Computed values

AlAs₂B (space group No. 160) (+0.8% biaxial strain parallel to (0001)) was studied in GGA-PBEsol, where its strain normal to the (0001) plane equals -0.310 %. BeSeTeZn (space group No. 160) (-2% biaxial strain parallel to (0001)) was studied in GGA-PBEsol, where its strain normal to the (0001) plane equals 1.122 %. 2H-tin(IV) sulfide (space group No. 164) (-0.5% biaxial strain parallel to (0001)) was studied in PBE+D3(BJ), where its strain normal to the (0001) plane equals 0.461 %. BeCdSSe (space group P3m1) (-0.75% biaxial strain in the (0001) plane) was studied in GGA-PBEsol, where its strain normal to the (0001) plane equals 0.405 %. Within GGA-PBEsol, 2H-silicon carbide (space group No. 186) (+3% biaxial strain parallel to (0001)) is found to have a strain normal to the (0001) plane of -0.565 %. Li2ZrN2 (space group P-3m1) (-1.6% biaxial strain in the (0001) plane) was studied in GGA-PBEsol, where its strain normal to the (0001) plane equals 0.938 %. nickeline (nickel arsenide) (space group No. 194) (-1% biaxial strain parallel to (0001)) was studied in GGA-PBEsol, where its strain normal to the (0001) plane equals 0.986 %. BGaP₂ (space group No. 156) (+1% biaxial strain parallel to (0001)) was studied in GGA-PBEsol, where its strain normal to the (0001) plane equals -0.265 %. Within GGA-PBEsol, alpha-quartz silicon dioxide (+1% biaxial strain parallel to (0001)) is found to have a strain normal to the (0001) plane of -0.119 %. Within GGA-PBEsol, wurtzite ZnO (space group P63mc) (+2.4% biaxial strain in the (0001) plane) is found to have a strain normal to the (0001) plane of -2.600 %. w-aluminum nitride (+1.2% biaxial strain parallel to (0001)) was studied in GGA-PBEsol, where its strain normal to the (0001) plane equals -0.766 %. NiAs-type palladium antimonide (+1% biaxial strain parallel to (0001)) was studied in GGA-PBEsol, where its strain normal to the (0001) plane equals -1.038 %.